Compound; Space group; System; Method; Result
Ba2CdPBi; Cmc21; -; SCAN+rVV10; computed smallest direct gap 0.546 eV
ordered Mg0.25Cd0.75S0.75Se0.25; Pmmm; (100) biaxial strain, ε = -0.75%; HSE06; "computed smallest direct gap 1.004 eV; energy relative to the unstrained cell 1.234 meV/atom; mean in-plane stress, positive in tension -1.076 GPa"